compound & space group & functional & formation energy [eV per atom] \\
\hline
Ir4Nb5Pd & P4/mmm & r²SCAN & -0.56 \\